Relaxed structures from a DFT study of Be on In's site at the perfect screw dislocation in InP (F-43m)

They can include metastable forms and reference structures, such as a clean host or a free molecule. Learned potentials proposed many of the starting structures, and made any amorphous part.

The defect in the dipole's cell (BeIn287P288, charge +1), relaxed in r2SCAN:
576
Lattice="22.1075 -20.4519 2.0873 21.4886 20.4519 -2.0897 0 0 16.707" pbc="T T T"
In 31.323 10.633 -1.028
P 14.395 9.722 -0.794
P 28.901 9.826 -0.797
In 14.388 7.165 -0.699
P 26.486 6.436 -0.594
P 21.644 9.808 -0.571
In 16.802 10.59 -0.638
In 24.052 10.684 -0.614
P 16.804 13.147 -0.612
In 26.462 14.108 -0.649
P 19.246 6.377 -0.538
In 21.65 7.252 -0.518
P 24.049 13.24 -0.547
In 19.208 14.024 -0.517
In 19.274 3.825 -0.37
P 19.189 16.577 -0.359
In 21.587 17.464 -0.334
In 17.104 0.405 -0.033
In 42.383 0.42 0.013
In 24.183 0.456 0.015
P 21.497 20.009 -0.033
P 14.774 -0.536 0.054
P 29.039 -0.364 0.059
In 6.023 0.496 0.105
P 26.752 -3.798 0.435
In 14.701 -3.077 0.418
P 5.916 3.036 0.416
In 37.399 3.744 0.434
In 29.151 -2.886 0.545
In 31.46 0.474 0.62
P 35.006 2.806 0.615
P 12.35 -4.052 0.739
In 8.325 3.847 0.683
In 12.286 -6.57 0.817
P 8.327 6.415 0.79
P 31.628 -7.219 0.88
In 32.547 7.207 0.909
P 10.747 9.776 1.028
P 32.548 9.769 1.022
In 10.744 7.209 1.139
P 9.839 -7.261 1.178
In 34.03 -6.384 1.237
P 30.132 6.399 1.245
P 34.005 -3.795 1.33
In 30.141 3.839 1.277
In 13.171 10.585 1.255
In 27.688 10.705 1.311
P 13.229 2.889 1.387
P 15.613 6.339 1.427
P 27.696 13.265 1.404
P 11.154 -0.616 1.523
In 18.021 7.204 1.535
In 25.268 7.291 1.495
P 18.017 9.762 1.467
P 25.275 9.846 1.461
In 20.424 10.635 1.52
In 15.584 13.996 1.463
P 4.946 -3.785 1.635
In 36.44 -3.038 1.623
In 7.344 -2.878 1.56
P 27.727 3.025 1.649
In 15.624 3.78 1.592
P 22.865 6.411 1.579
P 20.417 13.191 1.571
In 22.823 14.067 1.562
In 22.881 3.858 1.742
P 22.792 16.619 1.737
P 20.487 2.966 1.751
P 36.283 -0.492 1.944
In 13.462 0.38 2.011
P 18.2 -0.469 2.128
P 25.418 -0.399 2.132
In 20.587 0.424 2.088
In 38.711 0.386 2.068
In 2.387 0.456 2.078
In 27.81 0.483 2.094
P 7.24 -0.357 2.171
P 20.81 -17.485 2.394
In 23.211 -16.597 2.408
P 23.112 -3.83 2.41
In 18.282 -3.018 2.398
P 15.884 -3.899 2.533
In 25.512 -2.942 2.474
P 38.656 2.924 2.48
In 4.719 3.878 2.523
P 23.181 -14.042 2.563
In 18.325 -13.262 2.602
In 25.588 -13.174 2.648
In 20.733 -9.823 2.617
P 20.729 -7.264 2.566
In 23.136 -6.386 2.58
P 15.914 -14.145 2.703
P 18.324 -10.702 2.666
P 25.587 -10.612 2.678
P 28.001 -7.175 2.733
In 15.891 -6.454 2.668
P 30.439 -3.743 2.719
In 11.04 -3.022 2.697
In 27.994 -9.737 2.823
P 9.552 3.124 2.844
In 33.712 3.678 2.798
In 13.482 -9.869 2.88
P 13.487 -7.314 2.92
In 30.416 -6.318 2.918
P 33.755 6.267 2.932
In 9.487 0.587 3.091
In 31.33 10.666 3.141
P 35.286 -7.31 3.3
In 8.629 -6.334 3.309
P 31.318 2.805 3.329
P 11.982 6.347 3.279
In 28.899 7.292 3.334
In 32.802 -2.945 3.448
In 11.987 3.774 3.4
P 14.38 9.764 3.389
P 28.907 9.846 3.369
P 8.666 -3.761 3.511
In 14.391 7.199 3.483
In 16.796 10.606 3.541
In 26.462 14.094 3.527
P 19.239 6.359 3.642
P 26.49 6.449 3.574
P 21.643 9.798 3.607
In 24.051 10.674 3.562
P 16.789 13.166 3.568
P 24.05 13.229 3.629
P 37.686 -3.9 3.684
Be 31.188 0.678 3.679
P 16.849 2.919 3.73
In 26.494 3.898 3.709
In 21.643 7.242 3.66
In 19.199 14.033 3.663
In 3.707 -2.952 3.772
In 40.084 -3.019 3.826
P 24.104 3.009 3.844
In 19.254 3.803 3.81
P 19.168 16.589 3.825
In 21.571 17.473 3.85
P 39.998 -0.47 4.099
In 35.224 0.391 4.138
P 3.537 -0.417 4.158
P 21.816 -0.442 4.185
P 29.255 -0.238 4.178
In 16.898 0.383 4.153
In 42.391 0.421 4.156
In 5.91 0.455 4.247
In 24.186 0.466 4.163
P 21.462 20.019 4.156
P 14.46 -0.489 4.259
P 24.426 -17.45 4.478
In 19.577 -16.645 4.502
P 19.501 -3.876 4.494
In 21.898 -2.99 4.477
P 32.844 -0.493 4.501
P 26.785 -3.746 4.602
In 14.636 -3.034 4.594
P 5.943 3.018 4.596
In 37.444 3.787 4.615
P 19.555 -14.088 4.671
P 26.801 -14.018 4.742
In 21.963 -13.206 4.657
P 21.96 -10.645 4.706
P 17.113 -7.312 4.739
P 24.374 -7.203 4.685
In 19.516 -6.431 4.65
In 29.182 -2.801 4.687
In 14.683 -13.317 4.823
In 17.108 -9.871 4.767
In 24.37 -9.767 4.751
In 26.784 -6.317 4.785
P 35.045 2.894 4.797
In 29.209 -13.167 4.931
P 14.702 -10.757 4.92
P 29.207 -10.609 4.927
P 12.196 -3.781 4.888
In 8.325 3.964 4.905
P 31.631 -7.239 5.044
In 12.232 -6.374 4.984
P 8.314 6.499 4.98
In 32.55 7.213 5.048
In 31.628 -9.803 5.159
P 10.748 9.798 5.206
P 32.548 9.774 5.182
In 10.752 7.232 5.313
P 9.834 -7.22 5.357
In 34.072 -6.527 5.379
P 34.123 -3.994 5.413
In 30.104 3.887 5.352
P 30.125 6.433 5.388
In 13.165 10.613 5.461
In 27.685 10.688 5.487
P 13.212 2.827 5.598
P 15.606 6.317 5.598
P 18.016 9.757 5.637
P 25.271 9.838 5.64
P 27.681 13.244 5.587
In 7.369 -2.925 5.711
In 18.014 7.197 5.71
In 25.27 7.285 5.667
In 20.424 10.633 5.694
P 20.422 13.192 5.741
In 15.577 13.998 5.655
In 22.831 14.07 5.735
P 4.956 -3.804 5.807
In 36.49 -3.079 5.786
P 27.715 3.058 5.812
In 15.611 3.751 5.779
P 22.867 6.409 5.756
P 20.49 2.966 5.923
In 22.882 3.857 5.911
P 22.808 16.625 5.903
In 9.464 0.55 6.044
P 36.526 -0.529 6.113
In 27.768 0.518 6.123
P 18.206 -0.478 6.224
In 20.588 0.421 6.224
In 38.877 0.398 6.243
P 7.124 -0.419 6.298
P 25.413 -0.404 6.275
In 2.37 0.455 6.291
In 13.358 0.344 6.444
P 20.803 -17.487 6.564
In 23.205 -16.604 6.578
P 23.126 -3.824 6.594
In 18.271 -3.023 6.555
In 25.53 -2.949 6.649
P 23.181 -14.048 6.737
P 20.736 -7.256 6.748
P 15.876 -3.91 6.663
P 38.681 2.925 6.655
In 4.713 3.876 6.673
In 18.338 -13.243 6.776
In 25.588 -13.174 6.824
P 18.331 -10.687 6.849
In 20.741 -9.814 6.795
In 15.891 -6.464 6.824
In 23.144 -6.382 6.757
P 32.965 -0.613 6.757
P 15.927 -14.113 6.888
P 25.581 -10.616 6.852
P 27.985 -7.199 6.903
P 30.4 -3.798 6.863
In 33.803 3.81 6.946
In 13.48 -9.868 7.008
In 27.992 -9.762 6.993
P 13.478 -7.311 7.012
P 9.542 2.986 6.973
In 30.4 -6.367 7.08
In 11.045 -3.131 7.13
P 33.769 6.363 7.106
In 31.322 10.634 7.317
In 32.819 -3.131 7.387
P 11.966 6.343 7.449
P 35.265 -7.275 7.536
In 8.608 -6.357 7.501
In 30.992 0.694 7.543
P 31.327 3.151 7.496
In 28.901 7.269 7.514
P 28.902 9.822 7.546
P 11.154 -0.615 7.616
In 11.938 3.775 7.551
P 14.393 9.731 7.552
P 8.616 -3.8 7.726
In 14.387 7.172 7.653
In 16.801 10.595 7.715
In 24.056 10.681 7.74
P 16.8 13.153 7.74
In 26.465 14.104 7.706
P 19.249 6.377 7.818
P 26.488 6.443 7.753
In 21.653 7.252 7.838
P 21.647 9.808 7.785
P 24.052 13.237 7.809
In 19.206 14.025 7.836
P 37.66 -3.897 7.9
In 3.723 -2.938 7.939
P 16.884 2.933 7.911
In 26.48 3.897 7.89
In 40.063 -3.022 8.019
P 24.097 3.003 8.02
In 19.277 3.826 7.985
P 19.185 16.579 7.993
In 21.585 17.463 8.018
In 35.172 0.386 8.085
P 39.975 -0.478 8.347
P 3.623 -0.4 8.333
In 17.105 0.406 8.324
In 24.186 0.462 8.335
P 21.491 20.009 8.314
P 14.775 -0.535 8.409
P 21.794 -0.431 8.355
P 28.933 -0.415 8.365
In 42.365 0.418 8.365
In 6.024 0.496 8.459
In 21.887 -2.98 8.649
P 24.416 -17.448 8.655
In 19.593 -16.633 8.683
P 19.485 -3.861 8.665
P 19.559 -14.082 8.846
In 21.967 -13.208 8.831
In 19.51 -6.418 8.826
P 26.765 -3.791 8.79
In 14.701 -3.076 8.771
P 5.916 3.036 8.77
In 37.422 3.754 8.78
P 26.803 -14.017 8.918
P 21.959 -10.651 8.883
In 17.108 -9.847 8.946
In 24.368 -9.78 8.931
P 17.101 -7.288 8.918
P 24.364 -7.219 8.865
In 29.189 -2.961 8.903
P 34.996 2.845 8.94
In 14.704 -13.25 9
In 26.773 -6.355 8.968
In 8.325 3.848 9.036
In 29.205 -13.146 9.141
P 14.69 -10.69 9.096
P 29.211 -10.588 9.116
P 12.35 -4.051 9.092
P 8.326 6.416 9.142
P 31.626 -7.21 9.226
In 12.286 -6.569 9.168
In 31.637 -9.785 9.344
In 32.559 7.222 9.257
P 10.745 9.78 9.38
P 32.55 9.78 9.372
P 9.839 -7.26 9.529
In 10.743 7.212 9.492
In 34.023 -6.355 9.57
P 33.978 -3.745 9.642
P 30.127 6.452 9.592
In 13.167 10.594 9.599
P 13.23 2.889 9.74
In 30.06 3.916 9.656
In 27.695 10.693 9.664
P 15.612 6.342 9.777
P 18.016 9.764 9.819
P 25.279 9.842 9.816
P 27.7 13.255 9.758
In 15.577 14.006 9.811
In 7.345 -2.88 9.914
P 11.156 -0.616 9.879
In 15.625 3.782 9.945
P 22.871 6.409 9.934
In 18.021 7.206 9.889
In 25.274 7.287 9.851
In 20.424 10.635 9.874
P 20.416 13.191 9.923
In 22.823 14.066 9.915
P 4.947 -3.789 9.99
In 36.427 -3.019 9.969
P 27.692 3.052 10.003
P 20.495 2.966 10.104
In 22.888 3.856 10.098
P 22.791 16.618 10.089
P 36.228 -0.47 10.296
In 13.464 0.381 10.365
In 20.602 0.423 10.44
In 38.686 0.387 10.421
In 2.383 0.454 10.429
In 27.74 0.536 10.414
P 18.212 -0.466 10.48
P 7.241 -0.358 10.524
P 25.39 -0.411 10.461
P 20.803 -17.486 10.748
In 18.285 -3.016 10.749
In 23.207 -16.601 10.762
P 23.113 -3.831 10.763
In 25.515 -2.956 10.832
P 38.641 2.924 10.84
P 23.178 -14.046 10.916
P 20.729 -7.264 10.918
In 23.135 -6.389 10.933
P 15.887 -3.895 10.885
In 4.716 3.874 10.876
In 18.331 -13.259 10.951
In 25.586 -13.178 11
P 18.325 -10.7 11.018
P 25.585 -10.616 11.031
In 20.735 -9.823 10.969
In 15.894 -6.45 11.02
P 15.915 -14.136 11.05
P 27.997 -7.181 11.093
P 30.442 -3.758 11.112
In 11.041 -3.023 11.051
In 13.486 -9.861 11.232
In 27.993 -9.745 11.177
P 9.552 3.123 11.196
In 33.824 3.762 11.169
P 13.489 -7.307 11.272
In 30.42 -6.349 11.281
P 33.78 6.326 11.289
In 9.488 0.586 11.445
In 31.333 10.664 11.5
P 35.277 -7.296 11.638
P 11.98 6.348 11.631
In 8.63 -6.337 11.663
P 31.356 3.121 11.714
In 28.901 7.288 11.716
P 14.376 9.768 11.735
P 28.911 9.842 11.731
In 11.987 3.775 11.752
In 14.389 7.202 11.832
P 8.666 -3.764 11.865
In 32.832 -3.059 11.858
P 26.492 6.446 11.937
In 16.793 10.609 11.89
In 24.052 10.672 11.916
P 16.785 13.17 11.914
In 26.463 14.09 11.879
P 37.675 -3.888 12.027
P 19.24 6.358 11.994
In 21.645 7.24 12.015
P 21.644 9.796 11.96
P 24.05 13.227 11.982
In 19.195 14.036 12.013
In 3.707 -2.954 12.125
P 16.852 2.92 12.082
In 26.491 3.901 12.112
In 40.078 -3.015 12.174
P 24.108 3.002 12.203
In 19.258 3.802 12.163
P 19.165 16.592 12.173
In 21.569 17.474 12.201
P 39.992 -0.466 12.444
P 3.536 -0.419 12.508
P 21.829 -0.441 12.538
In 16.905 0.383 12.506
In 42.388 0.421 12.502
In 24.207 0.461 12.537
In 31.092 0.779 12.507
P 21.463 20.02 12.503
P 14.466 -0.488 12.612
P 28.906 -0.397 12.572
In 35.29 0.412 12.566
In 5.909 0.453 12.599
P 24.423 -17.452 12.831
P 19.501 -3.873 12.846
In 21.897 -2.989 12.832
In 19.569 -16.65 12.858
In 14.638 -3.034 12.947
P 5.942 3.016 12.949
P 19.548 -14.093 13.025
In 21.958 -13.214 13.011
P 24.353 -7.223 13.041
In 19.519 -6.428 13.004
P 26.737 -3.791 12.973
In 37.437 3.783 12.988
P 26.798 -14.022 13.095
P 21.951 -10.655 13.06
In 17.118 -9.86 13.121
In 24.361 -9.784 13.107
P 17.115 -7.304 13.092
In 29.151 -2.953 13.12
P 33.019 -0.674 13.135
In 14.714 -13.287 13.179
In 26.761 -6.355 13.15
P 12.197 -3.781 13.242
P 35.033 2.898 13.196
In 29.206 -13.173 13.285
P 14.711 -10.734 13.274
P 29.204 -10.616 13.282
In 12.233 -6.374 13.339
In 8.324 3.961 13.259
P 8.313 6.495 13.334
P 31.63 -7.251 13.411
In 32.563 7.212 13.437
In 31.625 -9.813 13.518
P 32.551 9.773 13.543
P 10.747 9.791 13.563
P 9.835 -7.222 13.712
In 34.081 -6.568 13.748
In 10.751 7.226 13.668
P 34.145 -4.046 13.824
P 30.131 6.446 13.783
In 13.168 10.595 13.82
In 27.685 10.686 13.848
In 30.103 3.913 13.95
P 15.604 6.317 13.947
P 27.681 13.243 13.942
P 13.212 2.826 13.95
In 25.27 7.285 14.033
P 18.013 9.758 13.987
P 25.271 9.837 13.994
In 20.422 10.635 14.045
In 15.58 13.992 14.01
In 36.502 -3.07 14.145
In 7.368 -2.927 14.065
In 15.61 3.751 14.13
P 22.868 6.405 14.11
In 18.012 7.197 14.061
P 20.42 13.193 14.091
In 22.828 14.071 14.086
P 4.955 -3.808 14.16
P 27.71 3.033 14.197
P 20.493 2.964 14.277
In 22.887 3.852 14.276
P 22.805 16.627 14.254
In 9.462 0.548 14.397
P 36.568 -0.535 14.52
P 18.212 -0.477 14.578
In 20.599 0.418 14.582
In 38.9 0.4 14.607
In 2.371 0.455 14.64
P 7.122 -0.421 14.651
P 25.399 -0.403 14.666
In 27.775 0.507 14.691
In 13.358 0.343 14.796
P 20.798 -17.488 14.918
In 23.201 -16.607 14.931
In 18.272 -3.023 14.909
P 15.876 -3.909 15.017
P 23.109 -3.83 14.951
In 25.507 -2.947 15.026
P 38.684 2.925 15.019
In 4.713 3.875 15.026
P 23.178 -14.051 15.091
In 18.337 -13.246 15.134
P 20.729 -7.261 15.103
In 23.135 -6.387 15.116
P 15.927 -14.115 15.247
In 25.585 -13.179 15.179
P 18.328 -10.69 15.204
P 25.577 -10.622 15.207
In 20.737 -9.818 15.151
In 15.892 -6.464 15.18
In 27.99 -9.77 15.35
P 27.984 -7.21 15.262
P 30.422 -3.809 15.267
P 9.541 2.984 15.327
In 13.483 -9.866 15.369
P 13.479 -7.31 15.368
In 30.398 -6.37 15.448
P 32.93 -0.628 15.386
In 33.699 3.761 15.394
In 11.045 -3.132 15.484
P 33.769 6.329 15.479
In 32.869 -3.134 15.812
P 11.966 6.339 15.804
P 35.273 -7.299 15.905
In 8.608 -6.359 15.857
P 31.344 2.837 15.893
In 11.938 3.772 15.904
In 28.898 7.273 15.907
P 11.154 -0.617 15.968
P 8.616 -3.801 16.08
P 37.671 -3.906 16.255
In 3.722 -2.938 16.291
P 16.881 2.933 16.263
In 26.489 3.887 16.286
In 40.069 -3.023 16.374
P 24.098 2.999 16.383
In 35.129 0.316 16.494
P 40.001 -0.479 16.705
P 3.622 -0.399 16.685
P 21.788 -0.433 16.722
P 24.416 -17.448 17.007
In 19.591 -16.632 17.04
P 19.479 -3.865 17.021
In 21.879 -2.982 17.008
P 19.559 -14.081 17.203
In 21.966 -13.209 17.187
P 21.956 -10.652 17.238
P 24.359 -7.224 17.219
In 19.506 -6.422 17.182
P 26.802 -14.019 17.273
In 17.103 -9.853 17.302
In 24.365 -9.782 17.285
P 17.098 -7.293 17.274
In 26.767 -6.353 17.319
In 14.695 -13.267 17.364
In 29.204 -13.149 17.496
P 14.687 -10.703 17.453
P 29.21 -10.593 17.472
In 31.636 -9.79 17.701
